First-principles data

Within LC-ωPBE, a neutral Na vacancy (site 1 of 2) in Na2CdPbO4 [P2/m] (32-atom cell) (remark: doubtful) is found to have a computed widest gap near the Fermi level of 4.222 eV.